{"compound": "gas-phase dissociative ionization e⁻ + La(tBu)Cl2 → LaCl2 + tBu⁺ + 2 e⁻", "method": "ωB97M-V//ωB97X-D3(BJ)", "remark": "not checked against measurements", "thermochemical onset at 0 K [eV]": 9.20}
{"compound": "a shorted capacitor of tetragonal (P4mm) PbTiO3 (001) between RuO2-ended SrRuO3(001) electrodes", "system": "17 cation planes thick, ending in PbO, cubic perovskite SrRuO3 strained to fit the film, abrupt single-domain model, with Sr in place of all the outermost cations at its top interface", "method": "LDA on r²SCAN+rVV10 geometries", "remark": "not checked against measurements; carriers spilled into the film in r2SCAN+rVV10, so barriers and fields reflect a pinned band edge, not the interface; sensitive to spin; a band edge is near the Fermi level in r2SCAN+rVV10, so carriers may spill into the film", "shift in the average of the top and bottom electron barriers on switching the polarization from down to up [eV]": -0.34}
{"compound": "5-layer stack of MoS2 in AbA CaC AbA BaB AbA stacking", "system": "stacking sequence read from the bottom up, capital letters denote anions", "method": "optB86b-vdW", "remark": "not checked against measurements", "lattice constant set equal to that of the freestanding monolayer [Å]": 3.161, "interlayer binding energy per van der Waals gap [meV/Å^2]": 25.28, "electrostatic potential step Δφ across the slab (vacuum above minus below) [mV]": -0.2, "2D sheet polarization normal to the plane (positive toward the top) [pC/m]": -0.002}
{"compound": "Cu2O", "space_group": "Pn-3m", "system": "Cl on O's site, in its lowest form at each charge", "method": "DD-r²SCAN", "remark": "not checked against measurements", "relaxation volume ΔV_rel of the +1 charge state, Fermi energy at the valence band edge [Å^3]": 18.7, "relaxation volume in charge state +1 with the Fermi level at the conduction band minimum [Å^3]": 22.0, "slope of defect formation energy vs. (001) biaxial tensile strain, charge state +1, Fermi level at VBM [meV/%]": -37, "slope of defect formation energy vs. tensile strain, uniaxial stress along [110], charge +1, Fermi level at the valence band edge [meV/%]": -11}